Calculated properties

We ran r²SCAN+rVV10 on SrH₄P₂O₆ (space group No. 2) and found that its electron mass (at 19° from the normal to the ac plane) is 1.7 m_e, its electron mass (along [101]) is 3.0 m_e and its electron mass (at 26° from [10−1]) is 3.6 m_e.
When MgCd2O3 (space group P-3m1) is calculated with HSE, the calculated least direct gap is 2.11 eV and the calculated band gap with spin-orbit coupling is 2.07 eV.
We ran r²SCAN+rVV10 on silicon sesquitelluride (Si₂Te₃) (space group No. 162) and found that its states at the Fermi level per eV per atom of its element (Si 3p) is 0.074, its states at the Fermi level per eV per atom of its element (Te 5s) is 0.009 and its states at the Fermi level per eV per atom of its element (Te 5p) is 0.43.
When CaNi₄Si₂ (space group No. 140) is calculated with r²SCAN, the mean Bader charge (Ca) is 1.36 e, the mean Bader charge (Ni) is -0.39 e and the mean Bader charge (Si) is 0.09 e.